r²SCAN run on La2Ir2In in P4/mbm finished: nearest neighbours (Ir–Ir) = 2.69 Å, nearest neighbours (La–Ir) = 2.95 Å, nearest neighbours (Ir–In) = 3.02 Å
r²SCAN run on scandium aluminum boride Sc₂AlB₆ in Pbam, no. 55 finished: plasma frequency = 3.32 eV, rms Fermi velocity = 4.94 ×10⁵ m/s, resistivity times mean free path = 24.0 ×10⁻¹⁶ Ω m², lowest plasma frequency = 1.88 eV, highest plasma frequency = 4.90 eV, resistivity times mean free path along best axis = 11.6 ×10⁻¹⁶ Ω m²